Calculated properties

LiBaSr$_{2}$Sc$_{2}$GaAs$_{2}$O$_{5}$ [I$\bar{4}$m2]
functional: r2SCAN, without spin-orbit coupling, over all directions
electron band mass: 0.43 m_0

CaCl2 [Fm-3m]
functional: r2SCAN, without spin-orbit coupling, over all directions
electron band mass: 0.83 m_0